corundum (Al2O3), H–Mg complex (H_i–Mg_Al), charge +1, spin 1/2, about C1 symmetry, nucleus: Al with 6 O at 1.83 to 1.99 Å, 1.88 Å from the atom with the most spin by PBEsol on HSE06 geometries (remark: this charge is never the stable one) => quadrupole coupling constant CQ(²⁷Al) -2.36 MHz, spin-up minus spin-down electron count in the atom's Voronoi cell -0.005 electrons
AlN, Ge substitutional on N (Ge_N), charge 0, spin 1/2, about C1 symmetry, nucleus: Al with 4 N at 1.87 to 1.90 Å, 4.83 Å from the atom with the most spin by DD-PBE0 on HSE06 geometries (remark: the sign means little, as η is near 1) => quadrupole coupling constant CQ(²⁷Al) 2.22 MHz